First-principles data

## Fe2 Pd1 Pt1 (P4/mmm), (100) biaxial strain, ε = -1%
DFT (r2SCAN) results
net spin moment: 1.74 Bohr magnetons per atom

## Ga1 In3 Se2 Te2, 2D sheet
DFT-PBEsol results
cell parameter a: 4.071 Å
unit-cell edge length b: 7.031 Å
avg. NN distance rNN: 2.632 Å
thickness excluding van der Waals radii: 5.642 Å
shortest Te–neighbor distance in the first coordination shell: 2.668 Å
d_max from Te to its first coordination shell: 2.820 Å

## ordered Cd0.25Mg0.75O (P4mm)
PBE+D3(BJ) results
D_calc: 4.216 g/cc
avg. NN distance rNN: 2.035 Å
cell parameter a: 3.924 Å
lattice constant c: 6.378 Å
⟨d⟩ from the Mg site to its 4 NNs: 2.024 Å

## fluorite-type SnO2 (Fm-3m)
DFT (LDA) results
remark: doubtful
calculated band gap Eg: 0.33 eV
lab value: SnO2 (phase not stated): band gap 3.5 eV (before swift heavy ion irradiation)

## inverse trirutile Cr2WO6 (P42/mnm), spins alternating (100) planes
DFT (r2SCAN) results
net spin moment: 0.00 Bohr magnetons per atom

## rhombohedral WS2, ε_[0001] = +1%, uniaxial
DFT (LDA) results
me*: 0.50 m_0

## Ag1 Cu1 Ti2 (P4mm)
EAM (force field) results
remark: doubtful: it relaxed to a cell whose proportions differ from the given one's by over 8%
lowest optical phonon frequency at Γ (imaginary shown as negative): 128.6 cm-1

## C2 Nb1 Si1 (P-4m2)
MACE-MPA-0 (machine-learned potential) results
compression modulus: 143 GPa

## Cd1 Mg1 S1 Se1 (P3m1), (0001) biaxial strain, ε = +0.75%
revTPSS results
atomic volume: 26.3 Å^3/atom

## Al2 C4 Ta5 Ti1 (P3m1), ε_[11-20] = -2.4%, uniaxial
DFT (LDA) results
atomic volume: 12.6 Å^3/atom

## As8 Ge3 Hf1 Si1 Sn1 (Pm)
LAK results
average DOS within approximately ±0.4 eV of the Fermi level: 0.290 states/eV per atom

## Co1 Ge1 Pt1 Si1 (Pm)
DFT-PBE results
formation energy: -0.49 eV per atom

## ordered AlP0.5As0.5 (P3m1)
DFT-PBE results
atomic volume: 22.2 Å^3/atom

## Ba2 Cu3 O7 Sc1 (Pmmm), P = 2 GPa
DFT-PBEsol results
calculated band gap Eg: 0.00 eV

## hexagonal Na3Sb, (0001) biaxial strain, ε = -0.75%
WC results
lowest optical phonon frequency at Γ (imaginary shown as negative): 48.52 cm-1

## Ag1 Au1 Cr1 O4 (Pnma)
DFT (r2SCAN) results
net spin moment: 0.00 Bohr magnetons per atom